DFT results

## CH3O on the Si/Ti-terminated (0001) surface of Ti5Si3
RPBE//rev-vdW-DF2 results
remark: the same calculation in rev-vdW-DF2 missed its lab check; its magnetic state may differ from rev-vdW-DF2's; the program warned about an electronic state
formation energy referenced to gas-phase CH4, H2O and H2: -0.54 eV

## cyclo[CH(SiI)CHCHCHCH](ads) on CoSi2(111), Si-terminated
rev-vdW-DF2 results
remark: this method missed its lab check
ΔE_form (ref. HI(g), SiH4(g), CH4(g), H2(g)): 3.88 eV

## interstitial H near the interface of amorphous Al2O3 on amorphous In3GaZn2O8, 2.8 Å into the amorphous In3GaZn2O8 from interface 1, bonded to 1 O at charge +1, bonded to 1 In + 1 Zn at charge -1, Fermi level at the VBM of amorphous In3GaZn2O8, against H2 molecules
HISS results
remark: one site in one model; its depth differs with its charge; not checked against measurements
E_form(q = +1): -3.18 eV

## an interstitial O2 molecule in amorphous In-Ga-Zn oxide (In:Ga:Zn = 4:1:1), mean over sites beside voids, Fermi level at the conduction band minimum, against O2 gas
DFT-r2SCAN results
remark: a learned potential made the glass; not checked against measurements, and a related check on crystals missed; without dispersion
E_form, charge state 0: 0.65 eV
E_form, charge state -1: 0.31 eV
E_form, charge state -2: 0.15 eV